Simulation summary

Calculations on the elementary step Si2H6_ad → 2 SiH3_ad on Mo(110) with a F precoverage of 10.7 × 10¹⁴ atoms/cm² (1.12 nm² cell) with RPBE//rev-vdW-DF2 (remark: the layer rearranges into a higher form than its reference, and a lower one may exist; an adsorbed state may be short-lived; the layer has a lower arrangement that the search missed; only an estimate, as no saddle converged; further bonds break past the saddle) yield a reverse activation barrier from the separately adsorbed products of 3.72 eV.